When TiWRu2 (space group P4/mmm) is calculated with AM05, the enthalpy of formation is -0.26 eV per atom.